formula; space group; system; functional; calculated minimum vertical band gap [eV]
Li2SnF6; P4_2/mnm; (001) surface, 4.6 Å thick film; HSE06; 8.072